| Formula | Symmetry | Case | Theory | Remark | Result |
|---|---|---|---|---|---|
| BiSbSeTe2 | P21/m | sheet, 1 layer | PBEsol+D3(BJ) | - | calculated smallest direct gap 1.177 eV |
| GaAlN2 | #156 | neutral Ga self-interstitial, 36-atom cell, μi = μi(pure element) | LDA | doubtful: it includes the strain energy of another functional's geometry | formation energy 8.89 eV |
| TiPt8 | #139 | neutral missing Pt atom (next to 10 Pt and 2 Ti), supercell of 27 atoms | PBE | - | mean outward shift of the defect site's first shell of neighbours -0.061 Å; largest shift of a host atom 0.103 Å |
| ScAlN2 | #65 | neutral missing N atom (next to 2 Al and 4 Sc), +1.6% biaxial strain in the (110) plane (cubic {100}), 32-atom supercell | PBEsol | - | calculated widest gap near the Fermi level 0.289 eV; calculated gap between filled and empty levels 0.000 eV |
| VSnH | #187 | - | AM05 | - | density of states within about 0.4 eV of the Fermi level 0.838 states/eV per atom |
| rock-salt InP | Fm-3m | (110) surface, 5.9 Å film | PBE+SOC | - | density of states within about 0.2 eV of the Fermi level 0.682 states/eV per atom |
| Mo3SSe3Te2 | - | ultrathin sheet | revPBE | doubtful | ionization potential 5.08 eV |
| CrRu2O6 | - | ultrathin sheet | PBE | - | density of states within about 0.4 eV of the Fermi level 0.934 states/eV per atom; spin polarisation near the Fermi level 9.57 %; largest spin moment on one atom 1.916 μB |
| WMoSSe3 | #31 | vanadium dopant on a Mo site, 1-in-4 replacement | rVV10 | - | substitution energy 0.04 eV |
| Sc5InY2N8 | #6 | - | LDA | doubtful: it includes the strain energy of another functional's geometry | energy of mixing from Sc3YN4 and In3YN4 in the P21/m structure 17.35 meV/atom |
| InCl | #63 | neutral missing Cl atom, supercell of 24 atoms, under indium-rich conditions | PBE | doubtful: it includes the strain energy of another functional's geometry | formation energy 0.88 eV |
| GeSiO4 | #5 | N dopant on an O site (site 2 of 5), 1-in-24 replacement | PBE0@PBE | - | calculated gap between filled and empty levels 3.621 eV; net spin moment of the cell 1 μB; largest spin moment on one atom 0.286 μB |
| SnGeO4 | #65 | - | LAK | - | calculated smallest direct gap 1.996 eV |
| HfSnS2Se2 | #6 | ultrathin sheet, 2 monolayers | PBE+D3(BJ) | doubtful | work function 5.83 eV |
| β-LiGaO2 | - | (1 0 0) surface plane, slab thickness = 8.1 Å | PBEsol | - | electron affinity 3.77 eV |
| TiPt7Si8 | #6 | neutral missing Si atom (site 2 of 8), 32-atom cell, μi = μi(pure element) | r²SCAN | - | formation energy 0.92 eV |